Simulation summary

## Ba2ZnO3 [C2/c], point defect Si_O (site 1 of 4), 1 out of 12
r²SCAN+D3(BJ)-ATM results
substitution energy: 6.24 eV

## Hg2ZnSe3 [P3m1], Cl substituting for Se (next to 4 Hg), 1 in 12
SG4 results
remark: doubtful
substitution energy: 0.08 eV

## Zr4Ta2Si3C2 [C2]
DFT-LDA results
remark: doubtful: it includes the strain energy of another functional's geometry
energy of mixing from Zr4Ta2C5 and Zr4Ta2Si5 in the C2/m structure: 198.2 meV/atom

## Ca3Pd2Au [P4/mmm], (110) face, 7.4-Å-thick slab
HSE12 results
work function: 3.15 eV

## Mg3AuZn2 [P4/mmm]
DFT (PBEsol) results
density of states within about 0.4 eV of the Fermi level: 0.292 states/eV per atom

## geikielite (MgTiO3) [R-3], Bi substituting for Mg, 1 in 8
r2SCAN meta-GGA results
lattice constant a: 5.119 Å
lattice constant c: 14.04 Å
mean distance from the doped site to its 6 nearest neighbours: 2.303 Å
change in volume per atom: 3.818 %

## FeTi2Si2 [C2/m], (010) surface, 7.5 Å film
DFT (PBEsol) results
theoretical band gap: 0.00 eV

## CrGa2Sb2 [Ibam], (010) surface, 5.8 Å film
TASK results
remark: doubtful
work function: 4.28 eV

## La4Sn3 [I-43d]
DFT (PBEsol) results
bulk modulus: 50 GPa

## Sc5Pd4Au [P4/mmm], point defect V_Sc^{0} (site 2 of 3), vs. pure elements, 40 atoms/cell
r²SCAN-L results
remark: doubtful: it includes the strain energy of another functional's geometry
formation energy: 2.13 eV

## HfCoSi [I4/mmm], (100) face, 9.2-Å-thick slab
DFT-LDA results
remark: doubtful: it includes the strain energy of another functional's geometry
surface energy: 2.78 J/m²

## NiCu2Si [I-4m2], point defect V_Ni^{0}, simulation box of 32 atoms
DFT (PBEsol) results
density of states within about 0.4 eV of the Fermi level: 0.408 states/eV per atom

## Zr3O [P6322], Zn substituting for Zr, 1 in 18
r2SCAN meta-GGA results
density of states within about 0.4 eV of the Fermi level: 0.624 states/eV per atom

## BaSc4Al5 [P4/mmm], point defect Zn_Al (site 3 of 3), 1 out of 20
SevenNet-0 (machine-learned potential) results
substitution energy: 0.14 eV

## TaNb2Mo2Si10 [Fmmm], point defect Nb_Mo^{0}, vs. pure elements, 45 atoms/cell
r2SCAN meta-GGA results
formation energy: 0.02 eV

## Cd3O2S [Cc], (010) face, 5.7-Å-thick slab
AM05 results
electron affinity: 4.35 eV